At the ωB97X-D3(BJ) level, gaseous InH2I⁻ (doublet, anion of: dihydridoiodoindium) shows a zero-point energy of 0.300 eV.

At the r2SCAN level, bulk SiGe (F-43m) in which 0.926% of the germanium sites are occupied by indium (impurity density 2.2×10²⁰ cm⁻³) (ordered alloy supercell, periodic charge-neutral doping, pristine r2SCAN lattice constants, SOC not included) (remark: the same calculation in HSE06 missed its lab check) shows a calculated shift in bandgap energy from the undoped to the doped crystal (host-like band edges) of -0.045 eV.

At the r2SCAN+rVV10//rev-vdW-DF2 level, TaH2(a) + H(a) → TaH(a) + H2(a) on TaSi2(10-12) (Si-terminated) (remark: this method puts whole depositions too far uphill; the surface itself rearranges) shows a surface reaction energy ΔE, each adsorbate in its own cell of 1.05 eV.

According to optB86b-vdW on r2SCAN geometries, Fe impurity in iridium (Ir) in Fm-3m, cubic (remark: the same calculation in r2SCAN missed its lab check on differences between solutes) has a Q_vac (equilibrium, from the most stable site) of 4.15 eV.

At the RPBE//rev-vdW-DF2 level, splitting of chemisorbed CH3CH2CH3 into adsorbed CH3CH2CH2 and a hydrogen adatom on Si-terminated Mo3Si(110) (remark: the barrier may be too low, as DFT didn't follow the whole path; the reactant is unbound in this method, so this means little) shows an activation energy from the adsorbed reactant of 1.36 eV.

According to transition-state theory on HSE06-D3(BJ)//r2SCAN+rVV10, the reaction N-H* + Ge2H6 → N-GeH3* + GeH4 on amorphous Si3N4 with surface densities of 4.3 NH2 and 4.3 NH per nm² (in-plane cell area 1.16 nm², pressure of the gas 10 Pa) (remark: r2SCAN+rVV10 missed its lab check on sticking probabilities; its edge-sharing tetrahedra may be unusually reactive; one patch of a glass that a learned potential made; the slab has a lower form) has an Arrhenius activation energy referenced to the adsorbed state at 250 °C of 1.41 eV, a log10 of the forward rate constant from the adsorbed state (s⁻¹) at 250 °C of -1.3, a log kb (base 10, backward reaction, s⁻¹) at 250 °C of 0.1 and a log10 of the reaction probability per surface collision at 250 °C of -12.1.

According to HSE06 on r2SCAN geometries, an O atom (bonded to 3 Ga; 2.82 Å from the defect) at an O vacancy holding one H (charge +1; as H on metal; the missing O was bonded to 2 Ga and 1 Zn; nearest metals Ga at 1.7 Å, Zn at 1.9 Å, Ga at 2.1 Å, Ga at 2.9 Å and In at 3.5 Å) in amorphous In-Ga-Zn oxide (In:Ga:Zn = 1:3:2) (remark: such values missed their lab check; a learned potential made the glass) has a ¹⁷O NMR quadrupolar coupling parameter C_Q of 5.79 MHz.

At the RPBE on rescaled r2SCAN geometries level, a self-supporting film (orientation (100), thickness 1.1 nm) of cobalt monosilicide (CoSi) in P213, cubic (20-atomic-layer slab, Co/Si termination on both sides, each cleaved 0.87 Å above the next Co/Si layer, in-plane current along the less conductive <100> direction at 300 K) (remark: not checked against measurements; functionals differ widely on its moments) shows a ballistic conductance normalised to width of 3.99 G₀/nm, a ballistic conductance per unit cross-sectional area of 0.278 ×10¹⁵ S/m², a conductance per unit cross section relative to bulk in the ballistic limit of 3.68, a σ/σ_bulk in the constant relaxation time approximation with τ = τ_bulk of 3.32 and a G↑/(G↑ + G↓) in the ballistic limit (↑ = majority spin) of 62 %.

According to r2SCAN+rVV10, a •O≡Hf3 center near the interface of a-HfO2 with single-layer WS2 (1.9 Å into the amorphous HfO2 from interface 1, Fermi level at the VBM of monolayer WS2, against H2 molecules) (remark: one site in one model; not checked against measurements) has a formation energy starting from the H-saturated site, charge state q = -1 of 1.89 eV.

According to r2SCAN ΔSCF on r2SCAN+rVV10 geometries, a surface Ru atom (bonded to H, 6 Al and 4 Ru, and to C of the adsorbate; 0.1 Å above the adsorbate-free surface's top heavy atom) beside reacted ZnEt2 (split into C2H5Zn (on Ru) and C2H5 (on Ru)) on bare, unpassivated (110) RuAl (coverage 1.00 × 10¹⁴ cm⁻²) (remark: its lab check passed, but had no case like this; its calibration, in a metal, may not carry over; other products may be lower) has a Ru 3d5/2 core-level binding energy relative to EF (calibrated against one experimental peak) of 278.75 eV.

According to ωB97M-V with measured sublimation enthalpies and rev-vdW-DF2's formation energy of the solid, the reaction Ni(tmeda)Cl2(g) + 3 SiH2Cl2(g) → NiSi2(s) + tmeda(g) + SiCl2(g) + 6 HCl(g) (tmeda: tetramethylethylenediamine) (remark: this method missed its lab check) has an enthalpy of reaction at 298 K of 4.47 eV.

According to r2SCAN, Li/Hf co-substituted wurtzite GaN with cation-site fractions of 12.5% Li and 25% Hf (unstressed single-domain crystal, disorder represented by a single Ga30Hf12Li6N48 quasirandom cell) (remark: the same calculation in r2SCAN+rVV10 missed its lab check) has a piezoelectric coefficient d33 of 25.7 pm/V, a piezoelectric coefficient d31 of -8.5 pm/V, a piezoelectric coefficient d15 of -2.3 pm/V and an effective d33,f of a film clamped by its substrate, along c of 14.88 pm/V.

At the ωB97M-V//PBE0-D3(BJ) level, the gas-phase reaction SbPhCl2 → SbCl2 + Ph (remark: not checked against measurements) shows a BDE_298 of 284.0 kJ/mol, a ΔrG (298 K, 1 bar) of 231 kJ/mol, a ΔrG (500 K, 1 bar) of 193 kJ/mol and a ΔrG (700 K, 1 bar) of 156 kJ/mol.

According to LAK ΔSCF on r2SCAN geometries, the O atom (of those within 4 Å) whose 1s level changes most at interstitial H (charge -1) in am-InGaZnO4 (remark: not checked against measurements; a learned potential made the glass; some sites aren't minima in HSE06; some sites include a lasting rearrangement of the glass; most sites probably have a lower form) has a 1-standard-deviation spread of the O 1s XPS chemical shift over 63 sites of 0.46 eV.

At the RPBE ΔSCF on r2SCAN+rVV10 geometries level, a Si atom (in Cl2Si; bonded to 2 Cl, and to 3 Ru of the surface) of reacted SiH2Cl2 (split into Cl2Si (on Ru) and 2 × H (on Ru)) on uncovered (0001) face of ruthenium (coverage 0.99 × 10¹⁴ cm⁻²) (remark: its lab check passed, but had no case like this; other products may be lower) shows a Si 2p3/2 core-level binding energy relative to EF (calibrated against one experimental peak) of 100.20 eV.

According to ωB97M-V//ωB97X-D3(BJ), gaseous TiCpH2 (name: (cyclopentadienyl)dihydridotitanium) (remark: not checked against measurements) has a vertical ionization energy of 7.57 eV, an adiabatic ionization energy (rearranged cation) of 6.36 eV, an electron affinity at the fixed neutral geometry of 0.69 eV, an adiabatic electron affinity (AEA) of 0.98 eV and an anion VDE of 1.14 eV.

At the RPBE//rev-vdW-DF2 level, Co(CH2CHCH)(CO)3 adsorbed on the Al/Co-terminated CoAl(110) surface (remark: the same calculation in rev-vdW-DF2 missed its lab check; the program warned about an electronic state; some starts fell apart, so it may be short-lived) shows a reaction energy to form it from solid cobalt and gaseous CH4, H2O and H2 of 8.27 eV.

According to r2SCAN, self-trapped holes (peroxide, charge state +2) in amorphous In-Zn-O (In:Zn = 5:1) (residing within a few Å of an O atom with states at the top of the valence band, original first shell: 2 Zn at 1.87 and 1.88 Å, 1 In at 2.07 Å) (remark: a learned potential made the glass; not checked against measurements, and a related check on crystals missed; a single hole may be bound too weakly; one site in one model; the holes would rather be in the valence band) has an effective electron correlation energy (U) of 0.14 eV.

According to HSE06-D3(BJ)//r2SCAN+rVV10, the reaction SiH2Cl2(g) → SiHCl2* + H* (dissociative adsorption; SiHCl2 goes to the Ge atom and H to the Si atom) at two bonded surface atoms (bare Si and bare Ge) on H-covered Si(110) surface, apart from the reacting sites (A = 1.25 nm² per surface cell) (remark: r2SCAN+rVV10 missed its lab check on barriers) has an activation barrier from the adsorbed state of 0.43 eV, an ETS relative to separated reactants of -0.15 eV, a reverse barrier height Eb,rev of 2.17 eV and a ΔE‡_overall, largest rise from any state to a subsequent one of 0.43 eV.

According to DD-PBE0 on HSE06 geometries, Cl on C's site in C in Fd-3m (charge -1, spin 1, about C2v symmetry, nucleus: C with 4 C at 1.53 to 1.56 Å, 2.56 Å from the atom with the most spin, mean of 4 alike) has an isotropic ¹³C hyperfine coupling constant of 8.74 MHz, a ¹³C anisotropic hyperfine parameter b (A∥ = a + 2b) of 0.68 MHz and a spin-up minus spin-down electron count in the atom's Voronoi cell of 0.011 electrons.

According to RPBE, O sitting interstitially at the (211) twin boundary in WSi2 (C11b structure) (solute coverage of one atom per 0.85 nm²) (remark: not checked against measurements) has a segregation energy at the most stable site, relative to an interstitial site in bulk WSi2 (negative = favourable) of -1.94 eV.

According to transition-state theory on RPBE//r2SCAN+rVV10, the ligand transfer F* + HCl → Cl* + HF, which hands Cl to a top Si atom (originally bonded to 3 O and 1 F) on amorphous SiO2 with 4.1×10¹⁴ F atoms/cm² (surface area of 1.45 nm² per cell) (remark: r2SCAN+rVV10 missed its lab check on barriers; one patch of a glass that a learned potential made) has a log10 r (r in s⁻¹ per free site) from the gas phase at 1 Torr, 150 °C of -19.4, a log10 r (r in s⁻¹ per free site) from the gas phase at 1 Torr, 250 °C of -15.2 and a log10 r (r in s⁻¹ per free site) from the gas phase at 1 Torr, 350 °C of -12.3.

According to ωB97M-V//ωB97X-D3(BJ), the In(OH)⁺ + Cl + 2e⁻ channel in electron ionization of gaseous InCl(OH) (remark: not checked against measurements) has a thermochemical threshold Eth(0 K) of 11.11 eV.

At the r2SCAN+rVV10 level, tetrakis(dimethylamido)hafnium adsorbed on a full inhibitor layer of acetic acid (bound by AcOH → C2H3O2* + ½ H2; 6.7 per nm²) on clean (111) facet of Cu (A = 1.48 nm² per cell) (remark: not checked against measurements) shows a molecular adsorption energy, E(surface + molecule) − E(surface) − E(molecule) of -0.58 eV.

According to ωB97X-D3(BJ), the insertion reaction Zn(CH3)2 + SiCl2 → Zn(SiCl2CH3)(CH3) in the gas phase has a zinc–carbon distance across the broken bond in the product of 3.67 angstrom, a residual Zn···C Mayer bond order in the product after cleavage of that bond of 0.00, a product Zn-Si bond length (bond formed by the reaction) of 2.36 angstrom, a MBO(Zn–Si) for the new bond in the product of 0.86, a product Si-C bond length (bond formed by the reaction) of 1.86 angstrom and a MBO(Si–C) for the new bond in the product of 1.15.

According to scalar-relativistic r2SCAN, an isolated neutral Al–Cu atom pair (lowest-energy spin-unrestricted solution found) has a twice the total spin projection (2S_z) at 0.2 Å of 0.00, a twice the total spin projection (2S_z) at 0.25 Å of 2, a twice the total spin projection (2S_z) at 0.3 Å of 2, a twice the total spin projection (2S_z) at 0.35 Å of 2, a twice the total spin projection (2S_z) at 0.4 Å of 2 and a twice the total spin projection (2S_z) at 0.45 Å of 2.

According to r2SCAN+rVV10, Sc-doped layered hexagonal GaN (41.7% of cation sites, layers held flat) (epitaxial constraint: wurtzite-phase (0001), biaxial strain -3%, single quasirandom configuration, Ga28Sc20N48) (remark: the same calculation in HSE06 missed its lab check) has a calculated energy band gap (counting any defect levels) of 2.69 eV.

At the harmonic transition-state theory on rev-vdW-DF2 level, the reaction MoO2I2* + Si* → MoO2I* + SiI* on the Mo(110) surface (remark: this method missed its lab check on barriers; a bond is so stretched that an adsorbate may be little more than its pieces) shows a log10 of the reverse reaction rate per site in s⁻¹ at unit coverages and 300 °C of 8.3.

At the B2GP-PLYP-D3(BJ)//ωB97X-D3(BJ) level, the RuO⁺ + F + 2e⁻ channel in electron ionization of gaseous RuOF (remark: not checked against measurements; a ground state's spin is unsure; spin-contaminated) shows a thermochemical threshold Eth(0 K) of 13.10 eV.

According to transition-state theory on optB88-vdW//r2SCAN+rVV10, pyridine adsorbed on non-crystalline Ta2O5 with 4.7 surface OH groups per square nanometer (A = 1.27 nm² per cell) (remark: not checked against measurements; one patch of a glass that a learned potential made; the slab has a lower form) has an Ea(molecular desorption, 250 °C) in the Arrhenius rate law of 1.39 eV, a 150 °C rate constant for desorption as the intact molecule, as log10(k/s⁻¹) of 0.5, a 250 °C rate constant for desorption as the intact molecule, as log10(k/s⁻¹) of 3.7, a 350 °C rate constant for desorption as the intact molecule, as log10(k/s⁻¹) of 5.8 and a 450 °C rate constant for desorption as the intact molecule, as log10(k/s⁻¹) of 7.3.

According to r2SCAN with HSE06 band edges, the point defect Co_i in rutile tin dioxide in P42/mnm, tetragonal (remark: a lower state may be missing; a further charge may be stable) has a most positive stable charge of 3 e and a lower end of the stable charge-state range of 1 e.

At the HSE06 level, interstitial Co in α-Al2O3 in R-3c (net spin 1 μB at charge 0 and 0 μB at charge -1) (remark: one charge is never the lowest (negative U); a lower electronic state was found; one vibration describes it poorly; such values missed their lab check) shows a mean number of phonons emitted (Huang–Rhys factor) on relaxing in charge state 0 from the charge -1 geometry of 52, an effective vibrational quantum ħΩ at charge 0 along the generalized coordinate Q between charge states 0 and -1 of 30 meV, a mean number of phonons emitted (Huang–Rhys factor) on relaxing in charge state -1 from the charge 0 geometry of 56, an effective vibrational quantum ħΩ at charge -1 along the generalized coordinate Q between charge states 0 and -1 of 34 meV and a photoluminescence linewidth at 0 K for recombination of a valence-band hole with the defect in charge state -1 of 0.56 eV.